KHgPuS3 [Cmcm] | r2SCAN+rVV10 | net magnetization 0.83 μB/atom